## Al4N2PAs (R3m), germanium substitutional on aluminum (Ge(Al)) (site 4 of 4), 1 of 16 replaced
PBEsol results
near-Fermi-level density of states (DOS, window half-width ≈ 0.4 eV): 0.157 states/eV per atom

## MnFeNi6 (P4/mmm), neutral nickel vacancy (V(Ni)) (next to 4 Mn and 8 Ni), 32-atom host supercell
optPBE-vdW results
near-Fermi-level density of states (DOS, window half-width ≈ 0.4 eV): 0.898 states/eV per atom
DOS spin polarization near EF: -17.43 %
net spin magnetization integrated over the cell: 38.07 μ_B
largest atomic spin magnetic moment: 3.335 μ_B

## Ag5Cu4 (I4/mmm), Ni substituting for Cu (8-fold site), 25% Ni
LDA (VWN) results
near-Fermi-level density of states (DOS, window half-width ≈ 0.4 eV): 0.427 states/eV per atom

## Hf4Zr3C3N4 (Cm)
r2SCAN+SOC results
near-Fermi-level density of states (DOS, window half-width ≈ 0.4 eV): 0.235 states/eV per atom